First-principles data

Calculations on RhCoFe6 (P4/mmm) with DFT (r2SCAN) yield an optical reflectivity R at 450 nm of 52 %, an optical reflectivity R at 550 nm of 59 %, an optical reflectivity R at 633 nm of 59 % and an optical reflectivity R at 650 nm of 59 %.
With r2SCAN+rVV10, we obtain for Rb3As (P63/mmc) an energy above the convex hull of 0.0 meV/atom, a cohesive energy of 1.81 eV/atom and a theoretical density of 3.30 g cm⁻³.
Calculations on PdCo5La12 (C2/m) with r2SCAN+rVV10 yield a shortest La–Co distance of 2.73 Å and a shortest La–Pd distance of 2.92 Å.
With r2SCAN+rVV10, we obtain for C12H8Br2CoN4 (Pnnm) an average Bader charge of Co of 1.19 e, an average Bader charge of C of 0.36 e, an average Bader charge of N of -1.29 e, an average Bader charge of H of 0.11 e and an average Bader charge of Br of -0.62 e.